V2Au3 in P4/nmm was studied in r2SCAN (remark: doubtful; without LO-TO splitting), where its highest zone-center phonon equals 327 cm-1.

CaSn2Se3 in C2/m, no. 12 was studied in PBEsol (remark: doubtful: it relaxed to a cell whose proportions differ from the given one's by over 8%; without LO-TO splitting), where its highest zone-center phonon equals 187 cm-1.

Within PBEsol, Hf2IrAl3 in P63/mmc, no. 194 (remark: without LO-TO splitting) is found to have a highest zone-center phonon of 497 cm-1.

ordered InP0.5Sb0.5 in C2, no. 5 was studied in PBEsol (remark: without LO-TO splitting), where its highest zone-center phonon equals 309 cm-1.

Within rVV10, Hf2ZrS4Te2 in C2/m (remark: without LO-TO splitting) is found to have a highest zone-center phonon of 299 cm-1.

Within PBEsol, Ag2ZnIn2S5 in Cm, no. 8 (remark: without LO-TO splitting) is found to have a highest zone-center phonon of 343 cm-1.

Zr5RuCo4 in P4/mmm, no. 123 was studied in PBEsol (remark: without LO-TO splitting), where its highest zone-center phonon equals 231 cm-1.

PdAu2Sn4 in C2/m, no. 12 was studied in PBEsol (remark: without LO-TO splitting), where its highest zone-center phonon equals 176 cm-1.